Simulation summary

D022 Ga₃Nb by PET-MAD-S 1.6 (machine-learned potential) → formation energy from the elements -0.35 eV per atom
rhombohedral ordered MgS₀.₅Se₀.₅ (R3m) by PBE → formation energy from the elements -1.33 eV per atom
trigonal HfMo₃N₄ (P3̄m1) by r²SCAN (remark: doubtful: it includes the strain energy of another functional's geometry) → formation energy from the elements -0.69 eV per atom
InGaAl2Se6 (R3) by MACE-MPA-0+D3(BJ) (machine-learned potential) → formation energy from the elements -0.63 eV per atom